Zn₂Ir₄ZrMg (P4/mmm, tetragonal) by DFT-r2SCAN => absolute value of the nuclear quadrupole coupling constant of zirconium 0.890 MHz, maximum zirconium nuclear quadrupole resonance (NQR) frequency 0.267 MHz
BaRuZn2Ge (P4/mmm) by DFT-r2SCAN => absolute value of the nuclear quadrupole coupling constant of ruthenium 12.9 MHz, maximum ruthenium nuclear quadrupole resonance (NQR) frequency 3.86 MHz, EFG tensor eigenvalue V_zz for Zn -13.5 ×10²¹ V/m², electric field gradient asymmetry η at the zinc nucleus 0.28, absolute value of the nuclear quadrupole coupling constant of zinc 39.7 MHz, maximum zinc nuclear quadrupole resonance (NQR) frequency 11.7 MHz
Ru2CrAl (P4/mmm) by DFT-r2SCAN => absolute value of the nuclear quadrupole coupling constant of chromium 8.57 MHz, maximum chromium nuclear quadrupole resonance (NQR) frequency 4.28 MHz, EFG tensor eigenvalue V_zz for Al -0.57 ×10²¹ V/m², electric field gradient asymmetry η at the aluminum nucleus 0.00, absolute value of the nuclear quadrupole coupling constant of aluminum 2.00 MHz, maximum aluminum nuclear quadrupole resonance (NQR) frequency 0.601 MHz
HfNiGa (P-62m) by DFT-r2SCAN => absolute value of the nuclear quadrupole coupling constant of gallium 11.7 MHz, maximum gallium nuclear quadrupole resonance (NQR) frequency 6.73 MHz
HfMgLi₂Se₄ (P2/m, monoclinic) by DFT-r2SCAN => absolute value of the nuclear quadrupole coupling constant of hafnium 935 MHz, maximum hafnium nuclear quadrupole resonance (NQR) frequency 200 MHz
RbNa2NbO4 (I-42m) by DFT-r2SCAN => absolute value of the nuclear quadrupole coupling constant of sodium 4.94 MHz, maximum sodium nuclear quadrupole resonance (NQR) frequency 2.47 MHz, EFG tensor eigenvalue V_zz for Nb -0.51 ×10²¹ V/m², electric field gradient asymmetry η at the niobium nucleus 0.00, absolute value of the nuclear quadrupole coupling constant of niobium 3.98 MHz, maximum niobium nuclear quadrupole resonance (NQR) frequency 0.664 MHz
NaGeTaO₅ (C2/c, monoclinic) by DFT-r2SCAN => absolute value of the nuclear quadrupole coupling constant of germanium 9.05 MHz, maximum germanium nuclear quadrupole resonance (NQR) frequency 1.43 MHz, EFG tensor eigenvalue V_zz for Ta -19.3 ×10²¹ V/m², electric field gradient asymmetry η at the tantalum nucleus 0.60, absolute value of the nuclear quadrupole coupling constant of tantalum 1480 MHz, maximum tantalum nuclear quadrupole resonance (NQR) frequency 305 MHz
ordered Mg₀.₅Zn₀.₅Po (I4̄2d, tetragonal) by r2SCAN+rVV10 => absolute value of the nuclear quadrupole coupling constant of zinc 0.616 MHz, maximum zinc nuclear quadrupole resonance (NQR) frequency 0.185 MHz, EFG tensor eigenvalue V_zz for Po -23.4 ×10²¹ V/m², electric field gradient asymmetry η at the polonium nucleus 0.96
Sn₃ZnPd₄La₂ (P4̄m2, tetragonal) by DFT-r2SCAN => absolute value of the nuclear quadrupole coupling constant of zinc 11.9 MHz, maximum zinc nuclear quadrupole resonance (NQR) frequency 3.57 MHz
BaGaSb (P3m1) by r2SCAN+rVV10 => absolute value of the nuclear quadrupole coupling constant of gallium 13.2 MHz, maximum gallium nuclear quadrupole resonance (NQR) frequency 6.59 MHz, EFG tensor eigenvalue V_zz for Sb -11.1 ×10²¹ V/m², electric field gradient asymmetry η at the antimony nucleus 0.00, absolute value of the nuclear quadrupole coupling constant of antimony 146 MHz, maximum antimony nuclear quadrupole resonance (NQR) frequency 43.7 MHz
La₈P₃Te₃S (R3̄m, rhombohedral) by r2SCAN+rVV10 => absolute value of the nuclear quadrupole coupling constant of sulfur 0.199 MHz, maximum sulfur nuclear quadrupole resonance (NQR) frequency 0.100 MHz
RuCrAs₂ (Pmn2₁, orthorhombic) by DFT-r2SCAN => absolute value of the nuclear quadrupole coupling constant of ruthenium 22.0 MHz, maximum ruthenium nuclear quadrupole resonance (NQR) frequency 5.82 MHz
SnAgAsS₄ (Imma, orthorhombic) by DFT-r2SCAN => absolute value of the nuclear quadrupole coupling constant of arsenic 7.80 MHz, maximum arsenic nuclear quadrupole resonance (NQR) frequency 4.00 MHz
GaCoSr (P4/nmm, tetragonal) by r2SCAN+rVV10 => absolute value of the nuclear quadrupole coupling constant of cobalt 34.2 MHz, maximum cobalt nuclear quadrupole resonance (NQR) frequency 7.33 MHz, EFG tensor eigenvalue V_zz for Ga 2.10 ×10²¹ V/m², electric field gradient asymmetry η at the gallium nucleus 0.00, absolute value of the nuclear quadrupole coupling constant of gallium 8.68 MHz, maximum gallium nuclear quadrupole resonance (NQR) frequency 4.34 MHz
CsOH (Pnma, orthorhombic) by DFT-r2SCAN => absolute value of the nuclear quadrupole coupling constant of oxygen 7.66 MHz, maximum oxygen nuclear quadrupole resonance (NQR) frequency 2.30 MHz, EFG tensor eigenvalue V_zz for H 4.08 ×10²¹ V/m², electric field gradient asymmetry η at the hydrogen nucleus 0.00, absolute value of the nuclear quadrupole coupling constant of hydrogen 0.282 MHz, maximum hydrogen nuclear quadrupole resonance (NQR) frequency 0.211 MHz
Y2CdGe2 (P4/mbm) by DFT-r2SCAN => absolute value of the nuclear quadrupole coupling constant of germanium 53.9 MHz, maximum germanium nuclear quadrupole resonance (NQR) frequency 8.87 MHz
ZnEuSi (P6₃/mmc, hexagonal) by DFT-r2SCAN => absolute value of the nuclear quadrupole coupling constant of zinc 26.2 MHz, maximum zinc nuclear quadrupole resonance (NQR) frequency 7.87 MHz, EFG tensor eigenvalue V_zz for Si -0.93 ×10²¹ V/m², electric field gradient asymmetry η at the silicon nucleus 0.00
Ba₂SbO₂SBr (P2₁/m, monoclinic) by r2SCAN+rVV10 => absolute value of the nuclear quadrupole coupling constant of oxygen 5.08 MHz, maximum oxygen nuclear quadrupole resonance (NQR) frequency 1.52 MHz, EFG tensor eigenvalue V_zz for S 10.2 ×10²¹ V/m², electric field gradient asymmetry η at the sulfur nucleus 0.30, absolute value of the nuclear quadrupole coupling constant of sulfur 17.1 MHz, maximum sulfur nuclear quadrupole resonance (NQR) frequency 8.68 MHz
ordered SrPd₂Sb₁.₅As₀.₅ (P4̄m2, tetragonal) by DFT-r2SCAN => absolute value of the nuclear quadrupole coupling constant of arsenic 93.2 MHz, maximum arsenic nuclear quadrupole resonance (NQR) frequency 46.6 MHz
TiPd4Zn3 (I4/mmm) by DFT-r2SCAN => absolute value of the nuclear quadrupole coupling constant of palladium 36.2 MHz, maximum palladium nuclear quadrupole resonance (NQR) frequency 9.83 MHz
Ni4GaAl3 (R3) by DFT-r2SCAN => absolute value of the nuclear quadrupole coupling constant of aluminum 7.25 MHz, maximum aluminum nuclear quadrupole resonance (NQR) frequency 2.17 MHz
InK₂Rb₃Br₆ (C2/m, monoclinic) by r2SCAN+rVV10 => absolute value of the nuclear quadrupole coupling constant of indium 9.71 MHz, maximum indium nuclear quadrupole resonance (NQR) frequency 1.58 MHz
AlMnSr₂Te₅ (Cmc2₁, orthorhombic) by r2SCAN+rVV10 => absolute value of the nuclear quadrupole coupling constant of aluminum 3.31 MHz, maximum aluminum nuclear quadrupole resonance (NQR) frequency 0.919 MHz
CoHf₂Sb (P2₁/m, monoclinic) by DFT-r2SCAN => absolute value of the nuclear quadrupole coupling constant of antimony 25.5 MHz, maximum antimony nuclear quadrupole resonance (NQR) frequency 7.56 MHz